DFT results

With RPBE//rev-vdW-DF2, we obtain for the reaction Ti(CH3CH(CH3)O)4* → Ti(CH3CH(CH3)O)3(CH3C(CH3)O)* + H* on Si-terminated C54-TiSi2(111) precovered with 17.6 Ti per nm² (1.82 nm² surface supercell) (remark: the surface itself rearranges; only an estimate, as no saddle converged) an energy of the transition state relative to the gas-phase reactant of -1.53 eV and an energy of the transition state less that on the clean surface, both relative to the gas of -3.48 eV.

With optB88-vdW//rev-vdW-DF2, we obtain for the reaction Ru(CH2CHCHCH2)(PhEt)* → Ru(CH2CHCCH2)(PhEt)* + H* on Ru(10-15) precovered with 1.2 PhEt per nm² (1.69 nm² cell, PhEt: ethylbenzene) (remark: the same calculation in rev-vdW-DF2 missed its lab check on clean surfaces' barriers) an energy of the transition state relative to the gas-phase reactant of -4.09 eV.

With optB88-vdW//rev-vdW-DF2, we obtain for the reaction Sc(Me-amd)Cp2* → Sc(Me-amd)(Cp)* + (Cp)* on Al/Sc-terminated Al3Sc(111) precovered with 2.0 (Cp) per nm² (2.03 nm² cell, Me-amd: N,N'-dimethylacetamidinate) (remark: the same calculation in rev-vdW-DF2 missed its lab check on clean surfaces' barriers; the path may rise further; any barrier to entering the layer is left out; only an estimate, as no saddle converged) an energy of the transition state relative to the gas-phase reactant of -0.63 eV.

With rev-vdW-DF2, we obtain for breakdown of Co(CO)3(NO) already adsorbed on Co/Si-terminated CoSi2(110) into Co(CO)2(NO)* and CO* (remark: this method missed its lab check; the barrier may be far too high, as the path may not begin at the reactant's lowest pose; it probably has a faster way to split; the saddle is mainly another motion than the bond's breaking) an energy of the transition state relative to the gas-phase reactant of -1.82 eV.

With RPBE//rev-vdW-DF2, we obtain for RhCl(PF3)2* → Rh(PF3)2* + Cl* on Rh(111) precovered with 6.4 CH3/nm² (1.57 nm² surface supercell) (remark: the saddle has no imaginary mode on a rigid slab; any barrier to entering the layer is left out) an energy of the transition state relative to the gas-phase reactant of -0.26 eV.

Calculations on the reaction TiF4* → TiF3* + F* on Al-terminated Al3Ti(110) precovered with 3.6 CH3CH(CH2)CH3 per nm² (1.4 nm² cell) with RPBE//rev-vdW-DF2 (remark: the saddle has no imaginary mode on a rigid slab; the layer rearranges into a higher form than its reference, and a lower one may exist) yield an energy of the transition state relative to the gas-phase reactant of 1.18 eV and an energy of the transition state less that on the clean surface, both relative to the gas of 1.49 eV.

With rev-vdW-DF2, we obtain for the reaction Cu(P(CH3)3)(acac)* → Cu(acac)* + P(CH3)3* on Al-terminated θ-CuAl2(001) precovered with 1.6 acac per nm² (1.83 nm² cell, acac: acetylacetonate) (remark: this method missed its lab check on clean surfaces' barriers; the saddle has no imaginary mode on a rigid slab; the surface itself rearranges; any barrier to entering the layer is left out) an energy of the transition state relative to the gas-phase reactant of -2.97 eV.

Calculations on the reaction AlH3(N(CH3)3)* → AlH2(N(CH3)3)* + H* on Mo(110) precovered with 8.0 Cl per nm² (1.12 nm² cell) with optB88-vdW//rev-vdW-DF2 (remark: the same calculation in rev-vdW-DF2 missed its lab check on clean surfaces' barriers; the barrier may be too high, as the path starts above the reactants' lowest state; the saddle has no imaginary mode on a rigid slab; the layer rearranges into a higher form than its reference, and a lower one may exist) yield an energy of the transition state relative to the gas-phase reactant of -1.25 eV and an energy of the transition state less that on the clean surface, both relative to the gas of 2.08 eV.

Calculations on the reaction Si3H8* → SiH3SiH2* + SiH3* on Si-terminated IrSi(011) (axes b < a < c) precovered with 5.1 F per nm² (1.57 nm² surface supercell) with optB88-vdW//rev-vdW-DF2 (remark: the same calculation in rev-vdW-DF2 missed its lab check on clean surfaces' barriers; the surface itself rearranges; any barrier to entering the layer is left out; only an estimate, as no saddle converged; further bonds break past the saddle) yield an energy of the transition state relative to the gas-phase reactant of -0.53 eV.

With r²SCAN+rVV10//rev-vdW-DF2, we obtain for the reaction Ti(N(CH3)2)2Cl2* → Ti(CH3NCH2)(N(CH3)2)Cl2* + H* on Al-terminated γ-TiAl(110) precovered with 6.6 H per nm² (1.37 nm² cell) (remark: the same calculation in rev-vdW-DF2 missed its lab check on clean surfaces' barriers; the layer has a lower arrangement that the search missed; the energy of spin polarization is rev-vdW-DF2's; counts from the reactant's rearranged layer; the top may be too high, as its layer is in a higher form than the reactant's; the slab's lower magnetic state isn't used) an energy of the transition state relative to the gas-phase reactant of -0.97 eV and an energy of the transition state less that on the clean surface, both relative to the gas of 0.13 eV.

Calculations on the reaction NiCl2* → NiCl* + Cl* on Ni/Si-terminated NiSi(111) precovered with 5.2 I per nm² (1.16 nm² cell) with RPBE//rev-vdW-DF2 (remark: the barrier may be too high, as the path starts above the reactants' lowest state; the saddle has no imaginary mode on a rigid slab; the layer rearranges into a higher form than its reference, and a lower one may exist; any barrier to entering the layer is left out; the saddle is mainly another motion than the bond's breaking) yield an energy of the transition state relative to the gas-phase reactant of -0.76 eV.

Calculations on the reaction Ir(EtCp)(chd)* → Ir(chd)* + (EtCp)* on Ir(211) precovered with 5.5 H per nm² (1.82 nm² cell, chd: 1,3-cyclohexadiene) with rev-vdW-DF2 (remark: this method missed its lab check on clean surfaces' barriers) yield an energy of the transition state relative to the gas-phase reactant of -3.40 eV and an energy of the transition state less that on the clean surface, both relative to the gas of 1.46 eV.

Calculations on bond cleavage in adsorbed SiBr3N(CH3)2 yielding SiBr2N(CH3)2* + Br* on the Mo/Si termination of tetragonal MoSi2(110) with RPBE//rev-vdW-DF2 (remark: further bonds break past the saddle) yield an energy of the transition state relative to the gas-phase reactant of -0.19 eV.

With rev-vdW-DF2, we obtain for the reaction SiHCl3* → SiCl3* + H* on Si-terminated Mo3Si(110) precovered with 3.7 N(CH3)2 per nm² (1.35 nm² cell) (remark: this method missed its lab check on clean surfaces' barriers; the layer rearranges into a higher form than its reference, and a lower one may exist; the search may have missed a lower arrangement of the layer; any barrier to entering the layer is left out) an energy of the transition state relative to the gas-phase reactant of 0.26 eV.

With RPBE//rev-vdW-DF2, we obtain for the reaction SiF4* → SiF3* + F* on Si-terminated tetragonal WSi2(112) precovered with 14.5 Si per nm² (1.24 nm² cell) (remark: the barrier may be far too high, as the path may not begin at the reactant's lowest pose; the search may have missed a lower arrangement of the layer; DFT didn't follow the whole path) an energy of the transition state relative to the gas-phase reactant of 1.12 eV and an energy of the transition state less that on the clean surface, both relative to the gas of -0.27 eV.